HSE06 gives Sr3GaN3 (Pnma) a theoretical least direct gap of 2.07 eV and a theoretical band gap with spin-orbit coupling of 2.07 eV.
HSE06 predicts that Cs2CuFeBr6 (I4/mmm) has a theoretical least direct gap of 1.42 eV.
HSE06 gives Pr3Mn2Sb3O14 (R-3m) (remark: 4f levels left out) a theoretical least direct gap of 2.40 eV and a theoretical band gap with spin-orbit coupling of 2.39 eV.
GW (G0W0 from r²SCAN) predicts that pyrochlore Bi2Sn2O7 (Fd-3m) has a theoretical least direct gap of 4.43 eV, a quasiparticle weight at valence top of 0.77, a quasiparticle weight at conduction bottom of 0.83, a theoretical band gap with spin-orbit coupling of 3.60 eV and a theoretical least direct gap with spin-orbit coupling of 3.92 eV. When Bi2Sn2O7 (phase not stated) is measured, the optical gap is 2.75 eV (Tauc plot, hydrothermal powder, UV-vis diffuse reflectance).
r2SCAN predicts that Rb2KMnH6 (Fm-3m) has a theoretical least direct gap of 0.51 eV.
r²SCAN+rVV10 predicts that Na3BaSr2Sb3 (Amm2) has a theoretical least direct gap of 1.36 eV and a theoretical band gap with spin-orbit coupling of 1.23 eV.
HSE06 gives YAuGeTe3 (P21/m) a theoretical least direct gap of 1.04 eV, a theoretical band gap with spin-orbit coupling of 0.74 eV and a theoretical least direct gap with spin-orbit coupling of 0.83 eV.
r2SCAN predicts that Na3NbO4 (P2/c) has a theoretical least direct gap of 4.51 eV.
HSE06 gives ZnSnP2O7 (P-1) a theoretical least direct gap of 5.07 eV, a theoretical band gap with spin-orbit coupling of 4.98 eV and a theoretical least direct gap with spin-orbit coupling of 5.04 eV.
HSE06 gives C7H6F2 (P21/c) a theoretical least direct gap of 5.34 eV and a theoretical band gap with spin-orbit coupling of 5.31 eV.
HSE06 gives LiZr2(AsO4)3 (R-3c) a theoretical least direct gap of 5.87 eV and a theoretical band gap with spin-orbit coupling of 5.87 eV.
HSE06 gives SrGeAs2 (I-42d) a theoretical least direct gap of 1.08 eV and a theoretical band gap with spin-orbit coupling of 0.68 eV.
HSE06 predicts that CdPtF6 (R-3) has a theoretical least direct gap of 4.46 eV, a theoretical band gap with spin-orbit coupling of 4.29 eV and a theoretical least direct gap with spin-orbit coupling of 4.32 eV.
HSE06 predicts that Ba2VF6 (P21/c) has a theoretical least direct gap of 3.89 eV.
r2SCAN predicts that RbAgCO3 (Ibca) has a theoretical least direct gap of 2.75 eV.
HSE06 gives CsK2IrH6 (Fm-3m) a theoretical least direct gap of 4.72 eV, a theoretical band gap with spin-orbit coupling of 4.32 eV and a theoretical least direct gap with spin-orbit coupling of 4.33 eV.
HSE06 gives Sr4Al6MoO16 (I-4m2) a theoretical least direct gap of 5.09 eV and a theoretical band gap with spin-orbit coupling of 5.09 eV.
HSE06 predicts that Rb2CeAcTe4 (P2/m) has a theoretical least direct gap of 2.40 eV.
HSE06 gives Bi2Cu2ZrO4Se2 (I4/mmm) a theoretical least direct gap of 1.49 eV, a theoretical band gap with spin-orbit coupling of 0.82 eV and a theoretical least direct gap with spin-orbit coupling of 1.02 eV.
HSE06 gives SrCd2MnF8 (I-4) a theoretical least direct gap of 4.35 eV.
HSE06 predicts that Ba2OIF (Cmme) has a theoretical least direct gap of 4.73 eV, a theoretical band gap with spin-orbit coupling of 4.66 eV and a theoretical least direct gap with spin-orbit coupling of 4.66 eV.
HSE06 predicts that Pr2H2Br3Cl (P3m1) (remark: 4f levels left out) has a theoretical least direct gap of 4.78 eV.
HSE06 predicts that Na3NpO4(OH)2·6H2O (C2/c) has a theoretical least direct gap of 3.69 eV, a theoretical band gap with spin-orbit coupling of 3.31 eV and a theoretical least direct gap with spin-orbit coupling of 3.31 eV.
HSE06 gives LiAuIn2Te4 (I-42m) a theoretical least direct gap of 1.00 eV, a theoretical band gap with spin-orbit coupling of 0.76 eV and a theoretical least direct gap with spin-orbit coupling of 0.76 eV.
GW (G0W0 from r²SCAN) gives Ba3Er2O5Cl2 (I4/mmm) (remark: 4f levels left out) a theoretical least direct gap of 5.93 eV, a quasiparticle weight at valence top of 0.76 and a quasiparticle weight at conduction bottom of 0.85.
HSE06 gives SrLaSbTe (R3m) a theoretical least direct gap of 1.46 eV, a theoretical band gap with spin-orbit coupling of 0.68 eV and a theoretical least direct gap with spin-orbit coupling of 1.34 eV.
r²SCAN+rVV10 gives K2Ca2US6 (C2/m) a theoretical least direct gap of 1.29 eV and a theoretical band gap with spin-orbit coupling of 1.14 eV.
r²SCAN+rVV10 predicts that Na3Tb2ScTe6 (C2/m) (remark: 4f levels left out) has a theoretical least direct gap of 1.89 eV, a theoretical band gap with spin-orbit coupling of 0.94 eV and a theoretical least direct gap with spin-orbit coupling of 1.59 eV.
HSE06 gives Ba3Si3ON5Cl (Cc) a theoretical least direct gap of 2.78 eV and a theoretical band gap with spin-orbit coupling of 2.78 eV.
HSE06 predicts that LiMgPdSn-type TiFeCoAl has a theoretical least direct gap of 1.45 eV and a theoretical band gap with spin-orbit coupling of 1.44 eV.
HSE06 predicts that SrCaMnF6 (P312) has a theoretical least direct gap of 5.48 eV.
r²SCAN+U predicts that FeGeF6 (P-1) has a theoretical least direct gap of 2.89 eV.